First-principles data

We ran rev-vdW-DF2 on the reaction Ni(PF3)4* → Ni(PF3)3* + PF3* on Al/Ni-terminated NiAl(110) precovered with 11.0 H per nm² (1.64 nm² cell) and found that its Ni-P separation at the saddle point for the dissociating bond is 3.50 Å, its ν‡ (magnitude of the imaginary frequency, fixed slab) is 34 cm^-1, its net Bader charge of the adsorbate at the transition state is -0.14 e and its E_ZPE(TS) − E_ZPE(IS) is -0.06 eV.